DFT results

formula & method & remark & log10 k$_∞$ at 100 °C (upper limit, k$_∞$ in cm³ molecule⁻¹ s⁻¹) & log10 k$_∞$ at 200 °C (upper limit, k$_∞$ in cm³ molecule⁻¹ s⁻¹) & log10 k$_∞$ at 300 °C (upper limit, k$_∞$ in cm³ molecule⁻¹ s⁻¹) & log10 k$_∞$ at 400 °C (upper limit, k$_∞$ in cm³ molecule⁻¹ s⁻¹) \\
\hline
homogeneous gas reaction in which MoHCl$_3$ and AlH$_3$ swap ligands to yield MoH$_2$Cl$_2$ and AlH$_2$Cl & collision theory for hard spheres 5 Å across & not checked against measurements; no saddle was found, and the real rate may be far lower; the pair may lose H2 instead & -9.4 & -9.3 & -9.3 & -9.2 \\